Task: estimate the rev-vdW-DF2//r²SCAN+rVV10 result for the removal of one surface atom as Cu(g) on I adsorbed on clean Cu(110), coverage 2.8 nm⁻² (0.72 nm² surface cell) (remark: not checked against measurements; an upper bound).
Answer: energy required for removal at the least strongly held site found, any ligands being taken from the surface 3.82 eV

Q: What does RPBE//r²SCAN+rVV10 give for the removal of one surface atom as GeO(g) on Si0.5Ge0.5(100)-(2×1), with one Cl on each dimer atom, after adsorbing 19.6 O per nm² (1.23 nm² cell) (remark: not checked against measurements; a rebuilt layer, which a real surface needn't reach; an upper bound; one random arrangement of the alloy)?
A: The energy required for removal at the least strongly held site found, any ligands being taken from the surface is 1.86 eV.